DFT results

r2SCAN meta-GGA predicts that Ba4In3Ge (Pmm2, No. 25) has a g(EF) of 0.21 per eV per atom.
r2SCAN meta-GGA gives Ta3Al3C (Fd-3m) a g(EF) of 0.39 per eV per atom.
r2SCAN meta-GGA predicts that Mg6Au5Sn (Immm, No. 71) has a g(EF) of 0.26 per eV per atom.
r²SCAN+rVV10 predicts that LiYbBi (P63mc, No. 186) has a g(EF) of 0.23 per eV per atom.
r2SCAN meta-GGA predicts that LaY3Pd12 (P4/mmm, No. 123) has a g(EF) of 0.27 per eV per atom.
r2SCAN meta-GGA predicts that Sr2CaIr (Pnma, No. 62) has a g(EF) of 0.48 per eV per atom.
r2SCAN meta-GGA predicts that Pt3Zn8 (C2/m, No. 12) has a g(EF) of 0.22 per eV per atom.
r2SCAN meta-GGA gives BaPt2Ge2 (C2/m, No. 12) a g(EF) of 0.31 per eV per atom.
r2SCAN meta-GGA gives Hf2Ni2Pd2InAl (P-4m2) a g(EF) of 0.59 per eV per atom.
r2SCAN meta-GGA gives Ca2Mg3Ga4 (Cmce) a g(EF) of 0.37 per eV per atom.
r²SCAN+U gives CsPuIrO6 (C2/m, No. 12) a g(EF) of 0.12 per eV per atom.
r2SCAN meta-GGA predicts that ZrTaIr2 (Pmma) has a g(EF) of 0.61 per eV per atom.
r2SCAN meta-GGA gives NaPb2OsO6 (P21/c, No. 14) a g(EF) of 0.28 per eV per atom.
r2SCAN meta-GGA gives Ca2Ir (C2/m, No. 12) a g(EF) of 0.28 per eV per atom.
r2SCAN meta-GGA predicts that Sr2Au4GaGe3 (P-4m2) has a g(EF) of 0.38 per eV per atom.
r2SCAN meta-GGA gives Nb3B3C (Cmcm, No. 63) a g(EF) of 0.22 per eV per atom.